DFT results

Task: estimate the rigid-ion Morse (force field) result for ZrSnGe4Si2O16 (Cm) (-0.8% uniaxial strain along [001]).
Answer: average volume per atom 9.8 Å³/atom